{"compound": "Mn2Co2RhAs", "space_group": "P-3m1", "method": "r2SCAN meta-GGA", "ΔHf [eV per atom]": -0.26}
{"compound": "PdRhTe", "space_group": "Pnma", "method": "r2SCAN meta-GGA", "ΔHf [eV per atom]": -0.30}
{"compound": "U3CS", "space_group": "Cm", "method": "r2SCAN meta-GGA", "ΔHf [eV per atom]": -0.75}
{"compound": "RbIrF7", "space_group": "P312", "method": "r2SCAN meta-GGA", "ΔHf [eV per atom]": -1.90}
{"compound": "Cs2AlCl5", "space_group": "C2/m", "method": "r²SCAN+rVV10", "ΔHf [eV per atom]": -2.09}
{"compound": "Tl3PS4 (thallium tetrathiophosphate)", "space_group": "P63", "method": "r2SCAN meta-GGA", "ΔHf [eV per atom]": -0.51}
{"compound": "K2SnAs2S6", "space_group": "P-3", "method": "DFT (PBE)", "ΔHf [eV per atom]": -0.61}
{"compound": "Li4CuZnO4", "space_group": "Imm2", "method": "r2SCAN meta-GGA", "ΔHf [eV per atom]": -1.64}
{"compound": "Ni7Cu", "space_group": "P-6m2", "method": "DFT (PBE)", "ΔHf [eV per atom]": 0.04}
{"compound": "ThIr2As2", "space_group": "P4/nmm", "method": "r2SCAN meta-GGA", "ΔHf [eV per atom]": -0.86}
{"compound": "LuMgIn", "space_group": "P-62m", "method": "r2SCAN meta-GGA", "ΔHf [eV per atom]": -0.42}
{"compound": "KCuSe", "space_group": "P63/mmc", "method": "r2SCAN meta-GGA", "ΔHf [eV per atom]": -0.81}